| compound | symmetry | system | method | remark | result |
|---|---|---|---|---|---|
| Sr2PbO4 | I4/mmm | - | r2SCAN | without LO-TO splitting | highest zone-center phonon frequency 641 cm-1 |
| ZrSeH2 | R3m | on the lattice of ZrSH2 | HSE06 | - | mean distance to the nearest neighbour 2.140 Å; mean distance from the Se site to its 14 nearest neighbours 2.775 Å |
| zinc tantalate | Imm2 | - | HSE06 | - | formation energy -2.60 eV/atom |
| Al6Sn5 | R-3c | - | MACE-MPA-0 (machine-learned potential) | - | bulk modulus 48 GPa |
| Nb2Ta | C2/m | +0.5% uniaxial strain along [100] | MACE-MPA-0 (machine-learned potential) | without LO-TO splitting | highest zone-center phonon frequency 180 cm-1 |
| In3GaSb4 | Pm | - | PBEsol | - | theoretical band gap 0.00 eV |
| Sc2AlIn | Fm-3m | - | BEEF-vdW | - | elastic constant C44 66.44 GPa; Poisson's ratio (Hill average) 0.333 |
| YScAlN3 | P3m1 | +1.6% uniaxial strain along [1-100], other dimensions held | N12 | - | energy relative to the unstrained cell 2.960 meV/atom; uniaxial stress, positive in tension 5.649 GPa |